ZrTiPdIn in P4mm, No. 99
functional: HSE
computed VBM–CBM gap: 0.0 eV